When BiMoO4 (#14) is calculated with r²SCAN+rVV10, the density is 7.57 g/cm³, the energy above competing phases is 54 meV/atom and the cohesive energy is 5.16 eV/atom.
When Sr2Ga2O5 (#55) is calculated with r²SCAN+rVV10, the density is 5.78 g/cm³, the energy above competing phases is 47 meV/atom and the cohesive energy is 5.29 eV/atom.
When Cr3Ir7 (#11) is calculated with r2SCAN meta-GGA, the density is 18.25 g/cm³, the energy above competing phases is 32 meV/atom, the cohesive energy is 6.25 eV/atom and the states at Fermi level is 0.80 per eV per atom.
When Ba7MgMn4Fe4O24 (#8) is calculated with r2SCAN meta-GGA, the density is 6.06 g/cm³, the energy above competing phases is 145 meV/atom, the cohesive energy is 5.17 eV/atom and the states at Fermi level is 0.12 per eV per atom.